Simulation summary

- bare Ru(0001) versus methylated amorphous SiO2 (a model of SiOCH), with 2.8 Si-CH3 and 1.4 OH per nm², initial uptake of bis(ethylcyclopentadienyl)ruthenium after the inhibitor pentanenitrile (100 Pa; a layer with a one-molecule gap in each cell wherever it stays), precursor at 10 Pa: transition-state theory on r²SCAN+rVV10 (no better than guessing on published processes) (remark: this method missed its lab check on sticking probabilities; first steps on ideal surfaces, not a film's selectivity; one patch of a glass that a learned potential made; the limits are for a further step that takes 1 s or no time; the slab may have a lower form; this approach missed its lab check on selectivity; uptake on Ru(0001) is rough; uptake on SiOCH may be too high) lower limit of log10 of the uptake-rate ratio Ru(0001)/SiOCH at 150 °C 17.4, upper bound for the uptake rate on Ru(0001) relative to that on SiOCH, as log10, at 150 °C 21.3